{"compound": "BiInTe2(11-20) surface", "space_group": "R3m", "system": "6.6 Å slab", "method": "GGA-PBEsol", "specific surface energy [J/m²]": 0.37}
{"compound": "RhAsTe(100) surface", "space_group": "Pca21", "system": "9.2 Å slab", "method": "HSE", "specific surface energy [J/m²]": 0.98}
{"compound": "Sn6Cu4AuCo(10-10) surface", "space_group": "P-3m1", "system": "3.5 Å slab", "method": "HSE", "remark": "doubtful: it includes the strain energy of another functional's geometry", "specific surface energy [J/m²]": 0.61}
{"compound": "CaAu2Al", "space_group": "Pnma", "system": "(100) surface, 7.5 Å film", "method": "r2SCAN+SOC", "remark": "doubtful: it includes the strain energy of another functional's geometry", "specific surface energy [J/m²]": 1.23}
{"compound": "Sn2Pd4La(101) surface", "space_group": "I4/mcm", "system": "14.6 Å slab", "method": "PET-OMat-S (machine-learned potential)", "specific surface energy [J/m²]": 1.00}
{"compound": "W3VTa2(110) surface", "space_group": "P4/mmm", "system": "6.7 Å slab", "method": "HSE", "remark": "doubtful: it includes the strain energy of another functional's geometry", "specific surface energy [J/m²]": 3.29}
{"compound": "In3AgRh2La3(10-10) surface", "space_group": "P-62m", "system": "19.6 Å slab", "method": "HSE", "remark": "doubtful: it includes the strain energy of another functional's geometry", "specific surface energy [J/m²]": 0.98}
{"compound": "matlockite-type BaFI(100) surface", "space_group": "P4/nmm", "system": "11.5 Å slab", "method": "PBEsol+D3", "specific surface energy [J/m²]": 0.54}